Computed values

Formula  Case  Theory  Remark  Surface-normal component of the infrared intensity per cell [km/mol]
(101)-oriented alpha-cristobalite SiO2 with 4.9 Q3 Si-OH surface sites per nm²  band of the O-H stretch of hydrogen-bonded OH bonded to Hf and Si (one mode per cell) at the reacting site after the step Ge-O-H* + HfCl4 → Ge-O-HfCl3* + HCl (earlier: GeCl4 binds at O-H and loses Cl as HCl, then H2O replaces the grafted group's Cl with OH, releasing HCl (three times)), 1.6 nm² cell  r²SCAN+rVV10  not checked against measurements; the product may have lower forms  0.7
a-InGaZnO4 with 6.9 surface OH sites per nm²  band of the In-O stretch of OH bonded to Al and In (mixed with the bend of OH bonded to Al and In; the lower in wavenumber of 2 such; one mode per cell) at the reacting site before the step O-H* + O-AlMe2* → (O)2AlMe* + CH4 (earlier: AlMe3 monomer binds at O-H and loses Me as CH4), 1.2 nm² cell  DFT-PBEsol  not checked against measurements; one small patch, and a learned potential made the glass; less sure, as it couples to atoms that were held  1.1
Si(100)-(2×1):H with one H bonded to each Si of every dimer  band of the skeletal bend at C bonded to three C and Hf (mixed with the motion of the slab's own bonds; the lower in wavenumber of 2 such; 2 modes per cell) at the reacting site after the step Si-H* + Hf(MeCp)2Me(OMe) → Si-Hf(MeCp)2(OMe)* + CH4, 1.2 nm² cell  r²SCAN+rVV10  not checked against measurements; the product may have lower forms; less sure, as it couples to atoms that were held  0.3